IrSm<sub>2</sub>K<sub>2</sub>O<sub>7</sub> in R-3c, absolute temperature 300 K
functional: r2SCAN meta-GGA
lattice thermal conductivity (a): 2.4 W/(m K)
lattice thermal conductivity (b): 2.4 W/(m K)
lattice thermal conductivity (c): 3.5 W/(m K)

Cu<sub>2</sub>PO<sub>4</sub> in P-1, absolute temperature 300 K
functional: r2SCAN meta-GGA
lattice thermal conductivity (a): 2.3 W/(m K)
lattice thermal conductivity (b): 1.1 W/(m K)
lattice thermal conductivity (c): 1.2 W/(m K)

Sr<sub>2</sub>MgB<sub>2</sub>O<sub>6</sub> in C2/m
functional: r2SCAN meta-GGA
vibrational free energy (50 K): 89 meV/atom
vibrational free energy (100 K): 88 meV/atom
vibrational free energy (200 K): 79 meV/atom
vibrational free energy (298 K): 65 meV/atom
vibrational free energy (600 K): -13 meV/atom
vibrational free energy (1000 K): -167 meV/atom

Al<sub>4</sub>ZnS<sub>7</sub> in Pmn2<sub>1</sub>, absolute temperature 300 K
functional: r²SCAN+rVV10
lattice thermal conductivity within one 100 nm grain (a): 1.6 W/(m K)
lattice thermal conductivity within one 100 nm grain (b): 1.9 W/(m K)
lattice thermal conductivity within one 100 nm grain (c): 2.8 W/(m K)

CuP<sub>3</sub>O<sub>9</sub> in Cc
functional: r²SCAN and HSE06
strongest infrared line: 1151 cm-1
strongest infrared line's intensity: 2620 km/mol
total infrared intensity: 16261 km/mol
highest polar longitudinal frequency: 1300 cm-1

YPS4 in I41/acd, at 300 K
functional: r2SCAN meta-GGA
frequency below which heat is carried (50%): 34 cm-1
frequency below which heat is carried (90%): 71 cm-1

AuLaBaTe<sub>2</sub>Se in Cmcm, electron carriers
functional: HSE06 with spin–orbit coupling
Seebeck coefficient at 300 K (doping 1e+18 per cm³): -419 μV/K
Seebeck coefficient at 300 K (doping 1e+19 per cm³): -238 μV/K
Seebeck coefficient at 300 K (doping 1e+20 per cm³): -97 μV/K
Seebeck coefficient at 300 K (doping 1e+21 per cm³): -28 μV/K

La<sub>2</sub>SrS<sub>2</sub>F<sub>4</sub> in I4/mmm
functional: r2SCAN meta-GGA
electronic permittivity: 4.16
ionic permittivity: 9.58
refractive index: 2.04
birefringence: 0.283
reflectance below the gap: 0.117
electronic polarisability: 19.9 Å³ per formula unit

ZnCa<sub>2</sub>P<sub>2</sub> in Cmc2<sub>1</sub>, absolute temperature 300 K
functional: r2SCAN meta-GGA
lattice thermal conductivity (a): 4.1 W/(m K)
lattice thermal conductivity (b): 1.9 W/(m K)
lattice thermal conductivity (c): 2.8 W/(m K)

Cs2Pt3S4 in Fmmm, at 300 K
functional: r²SCAN+rVV10
median speed (heat carriers along the worst direction): 0.84 km/s
median lifetime (heat carriers along the worst direction): 24 ps

zircon-type HfSiO<sub>4</sub>
functional: r2SCAN meta-GGA
highest mode slope: 5.7 cm-1/GPa
highest mode Gruneisen parameter: 1.29
least Gruneisen parameter of modes from 50 cm-1: -5.4
bulk modulus: 235 GPa

Cu<sub>2</sub>K<sub>3</sub>O<sub>4</sub> in Cmcm
functional: r2SCAN meta-GGA
mean phonon frequency (K): 140 cm-1
mean phonon frequency (Cu): 245 cm-1
mean phonon frequency (O): 387 cm-1

scottyite (Cu<sub>2</sub>BaSi<sub>2</sub>O<sub>7</sub>), absolute temperature 300 K
functional: r2SCAN meta-GGA
median free path (heat carriers): 24 nm
median speed (heat carriers): 2.6 km/s
median lifetime (heat carriers): 9.6 ps

SnZn<sub>2</sub>SiP<sub>4</sub> in I-4, electron carriers
functional: r²SCAN with spin–orbit coupling
highest power factor over relaxation time (300 K): 13 ×10¹⁰ W/(m K² s)
highest power factor over relaxation time (600 K): 42 ×10¹⁰ W/(m K² s)
highest power factor over relaxation time (900 K): 76 ×10¹⁰ W/(m K² s)

Y4TeSe5 in C2/m, at 600 K
functional: r²SCAN+rVV10
lattice thermal conductivity: 1.5 W/(m K)
isotopically pure lattice thermal conductivity: 1.5 W/(m K)
lattice thermal conductivity in 100 nm grains: 1.3 W/(m K)
lattice thermal diffusivity: 1.1 mm²/s
isochoric heat capacity: 1.37 MJ/(m³ K)
heat capacity weighted anharmonic linewidth percent of frequency: 3.3

In<sub>2</sub>BiTe<sub>4</sub> in P4/nnc, mobile holes (h⁺)
functional: r²SCAN with spin–orbit coupling
remark: The undoped crystal's own electrons and holes change the coefficient by 10 μV/K or more up to 10¹⁸ per cm³ at 900 K, and the second set's often at heavier doping and lower temperature too. Those values hang on the gap, and on giving electrons and holes the same relaxation time. r2SCAN usually makes a gap too narrow. HSE06 gives these bands a gap of 1.17 eV
Seebeck coefficient at 600 K (doping 1e+18 per cm³): 590 μV/K
Seebeck coefficient at 600 K (doping 1e+19 per cm³): 392 μV/K
Seebeck coefficient at 600 K (doping 1e+20 per cm³): 200 μV/K
Seebeck coefficient at 600 K (doping 1e+21 per cm³): 54 μV/K